Calculated properties

HSE06 gives Mn_In⁰ in InMn2O6Ta (R3) (periodic cell with 40 atoms) a calculated gap between filled and empty levels of 2.036 eV, a net spin moment of the cell of 6 μB and a largest spin moment on one atom of 4.561 μB.

r2SCAN gives Pb_Te⁰ (site 3 of 4) in Pb5S2SnTe4 (Pm) (periodic cell with 24 atoms) a calculated gap between filled and empty levels of 0.000 eV.

HSE06 predicts that Ga_Pb in Pb2S3SeSn2 (R-3m) (on 1 of 8 sublattice sites) has a calculated gap between filled and empty levels of 0.000 eV.

LDA gives V_As⁰ (site 1 of 3) in As5In6P (R3) (periodic cell with 24 atoms) a calculated gap between filled and empty levels of 0.000 eV.

rVV10 predicts that Si_S in beta-gallium monosulfide (P6_3/mmc) (on 1 of 16 sublattice sites) has a calculated gap between filled and empty levels of 0.137 eV.

HSE06 gives Br substituting for Se (next to 6 Pb) in PbSnSe2 (R-3m) (1 in 16) a calculated gap between filled and empty levels of 0.000 eV.

HSE06 gives Pb_Ta in O6Ta2V (P4_2/mnm) (on 1 of 8 sublattice sites) (remark: not the ground state) a calculated gap between filled and empty levels of 0.000 eV, a net spin moment of the cell of 9 μB and a largest spin moment on one atom of 2.197 μB.

HSE06+D3(BJ) gives Mo3S3Se2Te (P3m1) a calculated gap between filled and empty levels of 0.093 eV.